Computed values

gaseous MnCp(CO)2(CNMe)⁻, doublet, anion of: dicarbonyl(cyclopentadienyl)(methyl isocyanide)manganese by ωB97X-D3(BJ) (remark: the ion is at best metastable) -> Hirshfeld spin population on each carbonyl ligand -0.03, Hirshfeld spin population on the methyl isocyanide ligand 0.62